Ti2MoPt [P4/mmm]
functional: HSEsol
volume: 15.1 Å³ per atom